Relaxed structures from a DFT study of Y on Hf's site next to interstitial H in HfO2 (Pca21)

They can include metastable forms, forms that only their symmetry keeps from distorting, and reference structures, such as a clean host or a free molecule. Many lattices were held, and may come from another functional. Learned potentials proposed many of the starting structures, and made any amorphous part.

A supercell with the defect (1 H, 31 Hf, 64 O and 1 Y atoms, charge -2), relaxed in r2SCAN:
97
Lattice="10.4922 0 0 0 5.0301 10.1176 5.2461 -10.0602 0" pbc="T T T"
Hf 5.407 -8.904 0.013
Hf 5.449 -3.901 0.017
Hf 10.669 -3.861 0.014
Hf 8.037 -1.169 0.003
O 9.234 -4.806 1.245
O 1.399 -0.212 1.244
O 6.64 -5.24 1.259
O 11.908 -5.215 1.266
O 4.025 -4.837 1.291
O 6.647 -0.193 1.282
O 4.036 0.202 1.276
O 9.257 0.196 1.274
O 5.932 -7.91 1.812
O 11.22 -7.873 1.788
O 8.553 -7.191 1.765
O 13.798 -7.198 1.837
O 8.552 -2.14 1.843
O 5.93 -2.866 1.853
O 11.127 -2.909 1.927
O 3.312 -2.136 1.857
Hf 10.332 -6.171 2.444
Hf 5.057 -6.221 2.534
Hf 7.678 -3.841 2.51
Hf 12.943 -3.831 2.527
Hf 10.312 -1.169 2.548
Hf 2.458 1.16 2.505
Hf 5.058 -1.151 2.566
Hf 7.654 1.172 2.575
O 6.456 -5.206 3.761
O 11.705 -5.225 3.782
O 3.833 -4.835 3.797
O 9.101 -4.801 3.766
O 1.21 -0.185 3.772
O 6.418 -0.157 3.831
O 3.791 0.199 3.822
O 9.068 0.198 3.805
O 9.801 -7.205 4.092
O 7.129 -7.865 4.271
O 15.008 -7.199 4.339
O 7.175 -2.858 4.353
O 12.417 -2.883 4.387
O 4.539 -2.188 4.35
O 9.792 -2.137 4.393
O 7.133 2.172 4.411
Hf 8.085 -6.204 4.956
Hf 5.423 -3.869 5.042
Hf 13.267 -6.19 5.059
Hf 10.662 -3.857 5.057
Hf 2.796 -1.176 5.099
Hf 8.011 -1.145 5.081
Hf 10.677 1.17 5.058
Hf 5.304 1.318 5.197
O 6.672 -5.26 6.287
O 11.858 -5.235 6.309
O 9.222 -4.855 6.315
O 14.516 -4.83 6.314
O 11.847 -0.236 6.286
O 4.114 0.028 6.312
O 9.272 0.216 6.325
O 3.737 2.596 6.317
O 6.675 -0.169 6.352
O 0.684 2.234 6.812
O 5.962 -2.897 6.859
O 11.166 -2.897 6.903
O 3.319 -2.207 6.915
O 8.563 -2.153 6.907
O 8.564 2.895 6.893
O 6.006 2.169 7.016
Hf 10.187 -6.222 7.64
Hf 15.564 -6.184 7.573
Hf 7.707 -3.886 7.579
Hf 12.921 -3.895 7.585
Hf 5.112 -1.209 7.612
Hf 10.353 -1.15 7.583
Hf 7.733 1.175 7.603
Y 2.532 1.289 7.639
H 2.956 3.567 8.093
O 6.441 -5.181 8.844
O 9.133 0.205 8.841
O 11.727 -5.271 8.852
O 14.327 -4.836 8.853
O 9.189 -4.668 8.891
O 6.52 -0.218 8.854
O 11.723 -0.23 8.887
O 3.954 0.146 8.915
O 7.165 -2.866 9.397
O 12.437 -2.884 9.399
O 4.549 -2.193 9.43
O 9.833 -2.113 9.447
O 9.807 2.879 9.408
O 7.224 2.113 9.49
O 4.608 2.864 9.478
O 1.909 2.13 9.671
Hf 10.698 -3.846 10.115
Hf 8.057 -1.181 10.087
Hf 13.296 -1.167 10.111
Hf 2.822 3.879 10.055

A supercell with the defect (1 H, 31 Hf, 64 O and 1 Y atoms, charge -2), relaxed in HSE06:
97
Lattice="10.4922 0 0 0 5.0301 10.1176 5.2461 -10.0602 0" pbc="T T T"
Hf 5.409 -8.901 0.02
Hf 10.693 -8.874 0.003
Hf 13.295 -6.202 0.002
Hf 5.449 -3.902 0.025
Hf 10.67 -3.858 0.021
Hf 8.036 -1.172 0.009
O 1.414 -0.199 1.244
O 6.653 -5.228 1.262
O 11.918 -5.207 1.272
O 4.036 -4.851 1.296
O 9.248 -4.819 1.253
O 6.66 -0.182 1.285
O 4.049 0.191 1.283
O 9.273 0.183 1.276
O 5.941 -7.898 1.8
O 11.226 -7.863 1.78
O 8.562 -7.203 1.752
O 13.806 -7.21 1.827
O 5.939 -2.858 1.842
O 3.32 -2.152 1.841
O 8.559 -2.153 1.83
O 11.137 -2.897 1.915
Hf 5.058 -6.227 2.543
Hf 10.333 -6.176 2.457
Hf 7.679 -3.839 2.519
Hf 12.942 -3.827 2.536
Hf 2.459 1.162 2.511
Hf 5.057 -1.157 2.573
Hf 10.31 -1.173 2.555
Hf 7.651 1.176 2.583
O 6.443 -5.196 3.765
O 11.692 -5.214 3.788
O 3.82 -4.846 3.802
O 9.086 -4.815 3.776
O 1.192 -0.171 3.772
O 6.403 -0.146 3.833
O 3.774 0.182 3.823
O 9.052 0.185 3.808
O 9.789 -7.217 4.092
O 7.123 -7.855 4.261
O 15.001 -7.211 4.328
O 7.165 -2.846 4.342
O 4.53 -2.199 4.34
O 12.407 -2.871 4.375
O 9.783 -2.149 4.38
O 7.125 2.186 4.397
Hf 8.083 -6.211 4.971
Hf 13.268 -6.193 5.067
Hf 5.423 -3.865 5.05
Hf 10.663 -3.853 5.066
Hf 2.795 -1.18 5.108
Hf 8.011 -1.149 5.089
Hf 10.677 1.173 5.066
Hf 5.306 1.32 5.202
O 6.684 -5.245 6.289
O 11.879 -5.216 6.309
O 9.235 -4.863 6.324
O 14.531 -4.841 6.319
O 11.857 -0.227 6.289
O 4.124 0.023 6.314
O 9.283 0.208 6.329
O 3.735 2.591 6.324
O 6.688 -0.158 6.356
O 5.973 -2.884 6.849
O 0.699 2.247 6.799
O 11.177 -2.884 6.892
O 3.328 -2.216 6.902
O 8.572 -2.163 6.895
O 8.576 2.883 6.88
O 6.017 2.185 6.995
Hf 10.186 -6.226 7.648
Hf 15.567 -6.19 7.579
Hf 7.71 -3.883 7.586
Hf 12.924 -3.889 7.594
Hf 5.113 -1.212 7.619
Hf 10.354 -1.152 7.591
Hf 7.732 1.18 7.61
Y 2.531 1.286 7.647
H 2.95 3.576 8.088
O 6.433 -5.172 8.845
O 9.123 0.197 8.845
O 11.715 -5.261 8.855
O 14.317 -4.848 8.856
O 9.183 -4.674 8.902
O 6.51 -0.209 8.858
O 11.714 -0.221 8.892
O 3.944 0.135 8.92
O 7.158 -2.855 9.384
O 12.427 -2.875 9.391
O 4.54 -2.205 9.418
O 9.826 -2.121 9.435
O 9.798 2.867 9.395
O 7.212 2.125 9.475
O 4.595 2.847 9.461
O 1.895 2.141 9.653
Hf 8.059 -1.184 10.094
Hf 2.821 3.873 10.057

A supercell with the defect (1 H, 31 Hf, 64 O and 1 Y atoms, charge -2), relaxed in PBEsol:
97
Lattice="10.4922 0 0 0 5.0301 10.1176 5.2461 -10.0602 0" pbc="T T T"
Hf 5.407 -8.904 0.013
Hf 5.449 -3.902 0.014
Hf 10.671 -3.861 0.011
Hf 8.039 -1.168 0.002
O 9.232 -4.804 1.248
O 1.397 -0.214 1.25
O 6.638 -5.241 1.263
O 11.908 -5.214 1.27
O 4.023 -4.835 1.294
O 6.646 -0.194 1.288
O 4.035 0.204 1.279
O 9.256 0.198 1.28
O 5.933 -7.911 1.812
O 11.22 -7.873 1.788
O 8.554 -7.189 1.766
O 13.798 -7.197 1.834
O 5.93 -2.866 1.848
O 3.313 -2.136 1.849
O 8.553 -2.139 1.841
O 11.129 -2.909 1.923
Hf 10.331 -6.168 2.441
Hf 5.056 -6.221 2.533
Hf 7.675 -3.842 2.507
Hf 12.943 -3.83 2.527
Hf 10.311 -1.168 2.547
Hf 2.457 1.159 2.504
Hf 5.058 -1.15 2.565
Hf 7.654 1.171 2.576
O 6.458 -5.209 3.765
O 11.707 -5.227 3.786
O 3.834 -4.834 3.801
O 9.103 -4.8 3.768
O 1.214 -0.188 3.779
O 6.419 -0.159 3.837
O 3.794 0.202 3.827
O 9.071 0.198 3.811
O 9.8 -7.201 4.096
O 7.13 -7.867 4.27
O 15.008 -7.199 4.337
O 4.537 -2.187 4.347
O 7.174 -2.86 4.35
O 12.416 -2.884 4.384
O 9.791 -2.137 4.39
O 7.133 2.169 4.409
Hf 8.088 -6.204 4.954
Hf 5.424 -3.87 5.04
Hf 13.268 -6.19 5.058
Hf 10.664 -3.858 5.054
Hf 2.797 -1.173 5.099
Hf 8.012 -1.146 5.08
Hf 10.68 1.169 5.057
Hf 5.305 1.319 5.198
O 6.67 -5.263 6.29
O 11.857 -5.237 6.314
O 9.22 -4.854 6.316
O 14.515 -4.83 6.319
O 11.85 -0.233 6.295
O 4.109 0.032 6.318
O 9.272 0.215 6.33
O 3.737 2.592 6.322
O 6.673 -0.171 6.358
O 0.687 2.231 6.81
O 5.963 -2.9 6.857
O 11.168 -2.897 6.899
O 3.322 -2.207 6.91
O 8.564 -2.155 6.906
O 8.565 2.894 6.89
O 6.009 2.171 7.012
Hf 10.185 -6.221 7.637
Hf 15.565 -6.185 7.571
Hf 7.705 -3.892 7.578
Hf 12.921 -3.896 7.582
Hf 5.111 -1.21 7.61
Hf 10.352 -1.15 7.581
Hf 7.732 1.173 7.602
Y 2.529 1.288 7.64
H 2.945 3.579 8.076
O 6.442 -5.184 8.85
O 9.133 0.205 8.846
O 11.728 -5.272 8.858
O 14.329 -4.834 8.858
O 9.191 -4.667 8.896
O 6.519 -0.219 8.859
O 11.723 -0.229 8.891
O 3.95 0.147 8.917
O 7.165 -2.87 9.396
O 12.438 -2.883 9.395
O 4.549 -2.191 9.427
O 9.834 -2.112 9.446
O 9.805 2.879 9.404
O 7.222 2.113 9.486
O 4.602 2.863 9.468
O 1.908 2.133 9.659
Hf 10.703 -3.846 10.114
Hf 8.059 -1.181 10.085
Hf 13.297 -1.165 10.11
Hf 2.823 3.883 10.053

A supercell with the defect (1 H, 31 Hf, 64 O and 1 Y atoms, charge -2), relaxed in RPBE:
97
Lattice="10.4922 0 0 0 5.0301 10.1176 5.2461 -10.0602 0" pbc="T T T"
Hf 5.405 -8.905 0.005
Hf 5.449 -3.897 0.004
Hf 10.671 -3.862 0.001
O 9.217 -4.787 1.233
O 1.379 -0.23 1.242
O 6.622 -5.256 1.252
O 11.896 -5.227 1.255
O 4.01 -4.818 1.279
O 6.631 -0.208 1.276
O 4.02 0.22 1.266
O 9.238 0.215 1.27
O 5.916 -7.929 1.832
O 11.207 -7.891 1.802
O 8.535 -7.17 1.785
O 13.781 -7.178 1.853
O 5.912 -2.882 1.871
O 11.111 -2.926 1.943
O 3.294 -2.111 1.883
O 8.536 -2.117 1.866
Hf 10.329 -6.166 2.428
Hf 5.055 -6.217 2.522
Hf 7.676 -3.841 2.497
Hf 12.943 -3.832 2.516
Hf 10.314 -1.165 2.539
Hf 2.456 1.158 2.497
Hf 5.059 -1.145 2.556
Hf 7.657 1.169 2.566
O 6.472 -5.221 3.754
O 11.723 -5.242 3.771
O 3.849 -4.82 3.787
O 9.119 -4.783 3.753
O 1.235 -0.207 3.771
O 6.438 -0.176 3.826
O 3.816 0.222 3.82
O 9.091 0.215 3.8
O 9.819 -7.186 4.101
O 7.14 -7.88 4.285
O 15.022 -7.181 4.358
O 7.193 -2.88 4.373
O 12.435 -2.906 4.407
O 4.556 -2.169 4.369
O 9.809 -2.119 4.413
O 7.148 2.149 4.434
Hf 8.089 -6.198 4.94
Hf 13.266 -6.189 5.048
Hf 5.424 -3.873 5.032
Hf 10.663 -3.862 5.044
Hf 2.796 -1.172 5.089
Hf 8.013 -1.143 5.07
Hf 10.681 1.167 5.05
Hf 5.302 1.314 5.191
O 6.658 -5.285 6.283
O 11.832 -5.261 6.305
O 9.205 -4.844 6.302
O 14.498 -4.817 6.305
O 6.656 -0.184 6.344
O 11.841 -0.243 6.285
O 4.092 0.041 6.313
O 9.258 0.227 6.317
O 3.729 2.598 6.318
O 0.668 2.209 6.839
O 5.944 -2.919 6.876
O 11.149 -2.916 6.917
O 3.304 -2.191 6.933
O 8.546 -2.136 6.928
O 8.545 2.913 6.914
O 5.987 2.147 7.048
Hf 10.183 -6.22 7.632
Hf 15.564 -6.182 7.563
Hf 7.703 -3.89 7.569
Hf 12.917 -3.901 7.571
Hf 5.109 -1.207 7.6
Hf 10.353 -1.149 7.572
Hf 7.733 1.17 7.593
Y 2.53 1.294 7.63
H 2.954 3.558 8.089
O 11.742 -5.286 8.846
O 6.452 -5.196 8.842
O 14.342 -4.818 8.847
O 6.531 -0.231 8.846
O 9.148 0.218 8.832
O 9.198 -4.657 8.876
O 11.738 -0.237 8.872
O 3.96 0.167 8.9
O 7.179 -2.887 9.418
O 12.454 -2.898 9.411
O 4.567 -2.168 9.449
O 9.826 2.9 9.429
O 9.85 -2.096 9.469
O 7.244 2.094 9.512
O 4.625 2.893 9.504
O 1.937 2.109 9.686
Hf 2.82 3.884 10.049
Hf 10.704 -3.847 10.107
Hf 8.057 -1.179 10.078
Hf 13.297 -1.159 10.096
Hf 8.039 3.865 10.111
